Computed values

DD-r²SCAN gives germanium on the nitrogen site in β-silicon nitride (P6<sub>3</sub>/m) (on the N site with 3 Si neighbours at a mean 1.73 Å, net spin 1 μB at charge 0 and 0 μB at charge -1, in a metastable form at charge -1) (remark: one charge is never the lowest (negative U); such values missed their lab check) a relaxation energy in charge state 0, from the equilibrium geometry of charge state -1 of 0.74 eV, a Huang–Rhys factor on the q = 0 potential energy surface, starting from the q = -1 structure of 8.9, an effective phonon energy at charge 0, 0/-1 configuration coordinate of 72 meV, a relaxation energy in charge state -1, from the equilibrium geometry of charge state 0 of 0.75 eV, a Huang–Rhys factor on the q = -1 potential energy surface, starting from the q = 0 structure of 8.9 and an effective phonon energy at charge -1, 0/-1 configuration coordinate of 73 meV. DD-r²SCAN gives a vacancy of O in α-quartz SiO2 (P3221) (net spin 1 μB at charge +1 and 0 μB at charge 0, in a metastable form at charge 0) (remark: one charge is never the lowest (negative U); such values missed their lab check) a relaxation energy in charge state +1, from the equilibrium geometry of charge state 0 of 1.61 eV, a Huang–Rhys factor on the q = +1 potential energy surface, starting from the q = 0 structure of 32, an effective phonon energy at charge +1, +1/0 configuration coordinate of 43 meV, a relaxation energy in charge state 0, from the equilibrium geometry of charge state +1 of 1.59 eV, a Huang–Rhys factor on the q = 0 potential energy surface, starting from the q = +1 structure of 31 and an effective phonon energy at charge 0, +1/0 configuration coordinate of 45 meV. HISS predicts that iridium in an interstitial position in sapphire (alumina) (net spin 0 μB at charge +3 and 1 μB at charge +2, in a metastable form at charge +2) (remark: the same atoms are lower as another defect; such values missed their lab check) has a relaxation energy in charge state +3, from the equilibrium geometry of charge state +2 of 1.99 eV, a Huang–Rhys factor on the q = +3 potential energy surface, starting from the q = +2 structure of 29, an effective phonon energy at charge +3, +3/+2 configuration coordinate of 63 meV, a relaxation energy in charge state +2, from the equilibrium geometry of charge state +3 of 1.97 eV, a Huang–Rhys factor on the q = +2 potential energy surface, starting from the q = +3 structure of 32 and an effective phonon energy at charge +2, +3/+2 configuration coordinate of 56 meV. HSE06 predicts that selenium on the oxygen site in baddeleyite-type hafnium oxide (on the O site with 3 Hf neighbours at a mean 2.08 Å, net spin 0 μB at charge 0 and 1 μB at charge -1) (remark: from an extrapolated curve; such values missed their lab check) has a relaxation energy in charge state -1, from the equilibrium geometry of charge state 0 of 0.71 eV and a Huang–Rhys factor on the q = -1 potential energy surface, starting from the q = 0 structure of 20. DD-r²SCAN predicts that interstitial Pt in 4H-SiC (P63mc) (net spin 1 μB at charge -1 and 0 μB at charge -2) (remark: such values missed their lab check) has a relaxation energy in charge state -1, from the equilibrium geometry of charge state -2 of 0.57 eV, a Huang–Rhys factor on the q = -1 potential energy surface, starting from the q = -2 structure of 12, an effective phonon energy at charge -1, -1/-2 configuration coordinate of 43 meV, a relaxation energy in charge state -2, from the equilibrium geometry of charge state -1 of 0.51 eV, a Huang–Rhys factor on the q = -2 potential energy surface, starting from the q = -1 structure of 10 and an effective phonon energy at charge -2, -1/-2 configuration coordinate of 45 meV. DD-r²SCAN predicts that carbon in an interstitial position in β-gallium oxide (net spin 0 μB at charge +2 and 1 μB at charge +1) (remark: one charge is never the lowest (negative U); such values missed their lab check) has a relaxation energy in charge state +2, from the equilibrium geometry of charge state +1 of 1.55 eV, a Huang–Rhys factor on the q = +2 potential energy surface, starting from the q = +1 structure of 33, an effective phonon energy at charge +2, +2/+1 configuration coordinate of 43 meV and an effective phonon energy at charge +1, +2/+1 configuration coordinate of 44 meV. DD-r²SCAN predicts that antimony on the gallium site in IGZO (P2/m) (with its cations ordered, net spin 1 μB at charge +1 and 0 μB at charge 0) (remark: one charge is never the lowest (negative U); such values missed their lab check) has a relaxation energy in charge state +1, from the equilibrium geometry of charge state 0 of 1.22 eV, a Huang–Rhys factor on the q = +1 potential energy surface, starting from the q = 0 structure of 39, an effective phonon energy at charge +1, +1/0 configuration coordinate of 27 meV, a relaxation energy in charge state 0, from the equilibrium geometry of charge state +1 of 1.01 eV, a Huang–Rhys factor on the q = 0 potential energy surface, starting from the q = +1 structure of 32 and an effective phonon energy at charge 0, +1/0 configuration coordinate of 27 meV. HSE06 gives Li on Ga's site next to a vacancy of N in wurtzite GaN (P63mc) (net spin 1 μB at charge 0 and 0 μB at charge -1, in a metastable form at charge -1) (remark: one charge is never the lowest (negative U); such values missed their lab check) a relaxation energy in charge state 0, from the equilibrium geometry of charge state -1 of 0.89 eV, a Huang–Rhys factor on the q = 0 potential energy surface, starting from the q = -1 structure of 37, an effective phonon energy at charge 0, 0/-1 configuration coordinate of 21 meV, a relaxation energy in charge state -1, from the equilibrium geometry of charge state 0 of 1.02 eV, a Huang–Rhys factor on the q = -1 potential energy surface, starting from the q = 0 structure of 37 and an effective phonon energy at charge -1, 0/-1 configuration coordinate of 25 meV. HISS gives Rh on Si's site in diamond cubic Si (Fd-3m) (net spin 1 μB at charge 0 and 0 μB at charge -1) (remark: such values missed their lab check) a relaxation energy in charge state 0, from the equilibrium geometry of charge state -1 of 0.21 eV, a Huang–Rhys factor on the q = 0 potential energy surface, starting from the q = -1 structure of 11, an effective phonon energy at charge 0, 0/-1 configuration coordinate of 18 meV, a relaxation energy in charge state -1, from the equilibrium geometry of charge state 0 of 0.20 eV, a Huang–Rhys factor on the q = -1 potential energy surface, starting from the q = 0 structure of 11 and an effective phonon energy at charge -1, 0/-1 configuration coordinate of 19 meV. r2SCAN gives a vacancy on the aluminum sublattice in wurtzite aluminum nitride (P6<sub>3</sub>mc) (net spin 3 μB at charge 0 and 2 μB at charge -1) (remark: such values missed their lab check) a relaxation energy in charge state 0, from the equilibrium geometry of charge state -1 of 0.52 eV, a Huang–Rhys factor on the q = 0 potential energy surface, starting from the q = -1 structure of 7.5, an effective phonon energy at charge 0, 0/-1 configuration coordinate of 56 meV, a relaxation energy in charge state -1, from the equilibrium geometry of charge state 0 of 0.46 eV, a Huang–Rhys factor on the q = -1 potential energy surface, starting from the q = 0 structure of 6.2 and an effective phonon energy at charge -1, 0/-1 configuration coordinate of 60 meV. HISS gives nickel on the silicon site in zinc-blende SiGe (an ordered alloy, net spin 1 μB at charge -1 and 2 μB at charge -2) (remark: the spin is unsure; such values missed their lab check) a relaxation energy in charge state -1, from the equilibrium geometry of charge state -2 of 0.10 eV, a Huang–Rhys factor on the q = -1 potential energy surface, starting from the q = -2 structure of 7.2, an effective phonon energy at charge -1, -1/-2 configuration coordinate of 14 meV, a relaxation energy in charge state -2, from the equilibrium geometry of charge state -1 of 0.13 eV, a Huang–Rhys factor on the q = -2 potential energy surface, starting from the q = -1 structure of 9.5 and an effective phonon energy at charge -2, -1/-2 configuration coordinate of 14 meV.